Compound	System	Method	Remark	Result
vacant Si site holding 4 added H near the interface between amorphous SiO₂ and the amorphous InGaZnO₄ beneath it	1.8 Å into the amorphous SiO2 from interface 1	HISS	one site in one model; the same calculation in HSE06 missed its lab check	E(+1/0) − EV, with EV of amorphous InGaZnO₄ 1.30 eV
N on O's site with added H near the interface of amorphous Al2O3 on amorphous InGaZnO4	0.6 Å into the amorphous InGaZnO4 from interface 2	HSE06 hybrid DFT	one site in one model; the passivant doesn't stay bonded at the defect; includes a wider rearrangement of the stack; an unsure charge correction; this method missed its lab check	E(+6/0) − EV, with EV of amorphous InGaZnO₄ 1.61 eV
V_O with added S near the a-HfO₂/a-InGaZnO₄ interface	0.0 Å into the amorphous HfO2 from interface 1	TASK	one site in one model; the glass itself may hold the carrier; the defect moves or rebonds away from this site; includes a wider rearrangement of the stack; the same calculation in HSE06 missed its lab check	E(+6/+4) − EV, with EV of amorphous InGaZnO₄ 1.60 eV